Formula; Space group; Theory; Result
SrAg3In; Cm; DFT-r2SCAN; states at the Fermi level 0.38 per eV per atom
C₁₄H₁₅BrO; P2₁; r²SCAN+rVV10; "shear modulus 4.2 GPa; Young's modulus 11.3 GPa; Poisson ratio 0.35; density 1.60 g/cm³; hydrostatic bulk modulus 12.1 GPa; universal anisotropy index 1.2"
In₃N₃Ti₂Zr₄; C2/c; DFT-r2SCAN; "plasma frequency 2.77 eV; rms Fermi velocity 3.25 ×10⁵ m/s; resistivity times mean free path 22.4 ×10⁻¹⁶ Ω m²; lowest plasma frequency 2.70 eV; highest plasma frequency 2.82 eV; resistivity times mean free path along best axis 20.2 ×10⁻¹⁶ Ω m²"
LaInTeO6; P312; r²SCAN shifted to the HSE06 gap; "refractive index at 589 nm (across c) 1.91; refractive index at 589 nm (along c) 1.88"
CuNRuSr₂; P4/mmm; DFT-r2SCAN; "unscreened plasma energy of free electrons 4.41 eV; least unscreened plasma energy over polarisations 2.29 eV; lowest plasmon 8.52 eV; plasmonic quality −ε1/ε2 at 633 nm 0.26; sunlight absorbed by an opaque piece 42 %; daylight through a 10 nm film 38 %"
ErLiSe₂; R-3m; DFT-r2SCAN; bulk modulus 46 GPa
Ba₂Ga₅SnSr₃; P-6m2; DFT-r2SCAN; states at Fermi level with spin-orbit coupling 0.20 per eV per atom
Mg2Hg2SF6; Fd-3m; r²SCAN shifted to the HSE06 gap; "refractive index at long wavelengths 1.80; electronic permittivity 3.24; refractive index at 589 nm 1.83; Abbe number 33; onset of direct absorption at 1 per μm 5.15 eV; theoretical onset above band gap 0.84 eV"
C₂₄H₃₀Cl₂N₆Pd; P-1; r²SCAN+rVV10; distance to the next valence band 0.00 eV
CrMn₄Ta; F-43m; DFT-r2SCAN; "states at the Fermi level per eV per atom of its element (Ta 5d) 0.50; states at the Fermi level per eV per atom of its element (Cr 3d) 0.67; states at the Fermi level per eV per atom of its element (Mn 3d) 0.53"
Ce₂Ni₂Zn; Immm; DFT-r2SCAN; "electrons per atom (filled shells, Zn 3d) 9.9; band centre from the Fermi level (filled shells, Zn 3d) -7.20 eV"
CoF₅Pu; C2/c; r²SCAN+U; "sizes of spin moments (with spin-orbit coupling, Co) 2.62 μB; sizes of spin moments (with spin-orbit coupling, Pu) 4.20 μB"
Mn₃Ni₁₂Zr; P4/mmm; DFT-r2SCAN; "mean Bader basin volume (Zr) 11.7 Å³; mean Bader basin volume (Mn) 10.2 Å³; mean Bader basin volume (Ni) 11.9 Å³"
LaCuO3; Pnma; DFT-r2SCAN; electron effective mass 1.10 m_e
Al₆Au₂Pd; Immm; DFT-r2SCAN; bulk modulus 118 GPa
C₆H₆MnN₄S₂; P2₁/c; r²SCAN+rVV10 shifted to the HSE06 gap; "refractive index at long wavelengths 1.77; electronic permittivity 3.13; refractive index at 589 nm 1.81; birefringence at long wavelengths 0.245; birefringence at 589 nm 0.268; Abbe number 28"
K4CaPu3O12; Im-3m; r²SCAN+U; "mean Bader basin volume (K) 18.3 Å³; mean Bader basin volume (Ca) 12.0 Å³; mean Bader basin volume (Pu) 13.7 Å³; mean Bader basin volume (O) 15.2 Å³"
Mn₁₂P₇Sm₂; P-6; DFT-r2SCAN; net moment without 4f moments 0.00 μB per formula unit
K₃Mg₂NaSn₂; Pm; r²SCAN + SOC; "valence spin splitting 0.00 meV; conduction spin splitting 10 meV"
Y4GaAsSe2; P2/m; DFT-r2SCAN; "permittivity at 633 nm (ε1) 3.6; permittivity at 633 nm (ε2) 8.4"
Ge₆Ta₂W; C222; DFT-r2SCAN; "plasma frequency 2.83 eV; rms Fermi velocity 4.35 ×10⁵ m/s; resistivity times mean free path 29.2 ×10⁻¹⁶ Ω m²; lowest plasma frequency 2.62 eV; highest plasma frequency 3.14 eV; resistivity times mean free path along best axis 24.3 ×10⁻¹⁶ Ω m²"
FeMn₅; Cmmm; DFT-r2SCAN; volume 13.5 Å³/atom
Mg₅Sn₃; Cmmm; DFT-r2SCAN; "absorption of a small sphere in water (400 to 700 nm) 8.3 μm²/μm³; absorption of a small sphere in water (700 to 1350 nm) 2.6 μm²/μm³"
CoTi₅Zn₄; P4/mmm; DFT-r2SCAN; "electrons per atom (filled shells, Ti 3d) 3.1; band centre from the Fermi level (filled shells, Ti 3d) -1.58 eV; electrons per atom (filled shells, Co 3d) 7.8; band centre from the Fermi level (filled shells, Co 3d) -2.48 eV; electrons per atom (filled shells, Zn 3d) 9.9; band centre from the Fermi level (filled shells, Zn 3d) -7.29 eV"